Computed values

1. freestanding ZrO₂ membrane with (101) faces and 8 cation layers, derived from the polar oIII polymorph (Pca2_1), polar along c, each face carrying 3 H₂O per 37 Å² surface cell: PBEsol on r2SCAN+rVV10 geometries (remark: the same calculation in r2SCAN+rVV10 missed its lab check; includes the effect of the field from its faces' net charge; it may have no barrier to the lower form; only metastable) average adsorption energy E_ads per H₂O molecule, referenced to the clean slab (negative if favourable) -1.385 eV
2. substrate-free film of 3 cation layers cut parallel to (0001) from a wurtzite-type AlN crystal (P63mc), (2×2) surface cell of 33 Å², F⁻ added to the positive face and H⁺ to the negative face, 3 of each: one-shot HSE06 on r2SCAN+rVV10 orbitals and geometries (remark: not checked against measurements; rough, as the bare film leaves this phase) ΔE per surface charge pair added by HF uptake, vs. the bare slab (negative if favorable) -2.555 eV
3. freestanding Hf₀.₅Zr₀.₅O₂ membrane with (001) faces and 6 cation layers, derived from the polar oIII polymorph (Pca2_1), polar axis c, Hf and Zr in alternate planes, with 2 × (OH⁻ added on the positive face and H⁺ added on the negative face) per 26 Å² cell, faces named by its polarization as cut: one-shot HSE06 on r2SCAN+rVV10 orbitals and geometries (remark: not checked against measurements; the film left that phase as it relaxed, and what it became depends on the search; rough, as the bare film leaves this phase) ΔE per surface charge pair added by H₂O uptake, vs. the bare slab (negative if favorable) -1.986 eV
4. freestanding HfO₂ membrane with (011) faces and 8 cation layers, derived from the polar oIII polymorph (Pca2_1), polar direction c, 3 O → 2 N exchanges at a density of 1 per 37 Å² on each side: LDA on r2SCAN+rVV10 geometries (remark: not checked against measurements; includes the effect of the field from its faces' net charge; rough, as the bare film leaves this phase) ΔE_rxn for the bare film reacting with NH₃ to release H₂O, per 3 O exchanged for 2 N (negative = exothermic) 5.160 eV